{"compound": "α-cristobalite SiO2(101) with 4.9 single silanols per nm²", "system": "C atom (in a molecule with no bond to the surface; bonded to 3 H and C; one of 4 alike) of intact adsorbed SiH3(NiPr2), coverage 0.61 per nm²", "method": "HSE06 ΔSCF on r²SCAN+rVV10 geometries", "remark": "its lab check passed, but had no case like this", "binding energy E_b of the carbon 1s level with respect to the vacuum level of the surface without adsorbates (calibrated to one measured line) [eV]": 290.29}